Simulation summary

Formula  Space group  System  Method  Result
ordered Hf$_{0.5}$Zr$_{0.5}$GeO$_{4}$  C2/m, no. 12  ε_[010] = +0.5%, uniaxial  GGA-PBE  electron effective mass 0.34 m_e
Cd$_{2}$Cu$_{3}$Co$_{3}$N$_{2}$  P-4m2, no. 115  under biaxial strain of +0.8% in the (001) plane  GGA-PBE  density of states within about 0.2 eV of the Fermi level 0.455 states/eV per atom; spin polarisation near the Fermi level -41.59 %; largest spin moment on one atom 1.015 μB; energy relative to the unstrained cell 1.176 meV/atom; mean in-plane stress, positive in tension 2.001 GPa
AlGa$_{2}$PAs$_{2}$  Cm, no. 8  under biaxial strain of -2% in the (001) plane  HSE06@PBE  theoretical band gap 1.86 eV
ReWS$_{2}$Te$_{2}$  P-6m2, no. 187  -  rev-vdW-DF2  volume 21.6 Å³/atom